Y_Hf + V_O complex at the (100)-plane 180° domain wall in Pca2₁ orthorhombic Hf0.5Zr0.5O2, tetragonal pattern maintained, in-register polar layers, cation planes alternating along the c axis, defect charge +1, sites (0, 0, 0) and (0.25, -0.25, -0.25) in nonpolar parent coordinates, O site with CN = 3, DW area per defect 51 Å² by HSE06 on r²SCAN+rVV10 geometries (remark: not checked against measurements; the wall slides freely from some places; the fixed cell favours places midway through a step; the wall is held partway through a step, so it depends on the defects' spacing; uncorrected for its images' field, which can attract the wall) => domain-wall binding energy of the defect (positive = bound) 0.481 eV
the gas-phase ion-pair formation e⁻ + YMe → Y⁺ + CH3⁻ + e⁻ by r²SCAN-D4//ωB97X-D3(BJ) (remark: not checked against measurements; a ground state's spin is unsure) => thermochemical threshold Eth(0 K) 8.77 eV
a-SiO2 (4.1 OH/nm²), reaction C3H9Si* + H2 → C3H10Si + H* at a full inhibitor layer of (diethylamino)trimethylsilane (bound by SiMe3(NEt2) + H* → SiC3H9* + C4H11N; 2.8 per nm²), 1.45 nm² periodic slab model by r²SCAN+rVV10 (remark: this method missed its lab check on layers' densities and losses; one patch of a glass that a learned potential made; the slab has a lower form) => energy barrier with respect to the adsorbed state 2.48 eV, energy of the transition state with respect to the separated reactants 2.46 eV, final-state energy with products adsorbed, relative to reactants at infinite separation 0.84 eV, ΔE, separated reactants → separated products 1.23 eV, desorption energy E_des of the gas-phase product 0.39 eV
gas-phase dissociative ionization e⁻ + SnEtCl → SnEt⁺ + Cl + 2 e⁻ by PBE0-D3(BJ)//ωB97X-D3(BJ) (remark: not checked against measurements) => thermochemical threshold Eth(0 K) 10.68 eV